With PET-OMAD-S (machine-learned potential), we obtain for the (001) surface of Ba4PtP (C2/c) (12.7 Å film) a surface energy σ of 0.22 J/m2. With r2SCAN, we obtain for the LaZn5Ga2 (100) surface (Immm, orthorhombic) (10.1-Å-thick slab) a surface energy σ of 1.09 J/m2.